Computed values

* hydroxylated monoclinic HfO2(001), with 7.6 bridging OH per nm², surface Hf atom (bonded to 6 O, and to N of the adsorbate; 1.1 Å below the adsorbate-free surface's top heavy atom) beside intact adsorbed HNMe2, coverage 0.95 per nm²: HSE06 ΔSCF on r²SCAN+rVV10 geometries (remark: its lab check passed, but had no case like this; less sure for a transition metal in a compound) Hf 4f7/2 core-level shift with respect to the substrate line -0.02 eV